Computed values

AlSc2Ga3P5N [P31m]
functional: PBEsol
remark: doubtful: the cell and its end members may not have kept one structure
energy of mixing from Ga3Sc2AlN6 and Ga3Sc2AlP6 in the P31m structure: 142.8 meV/atom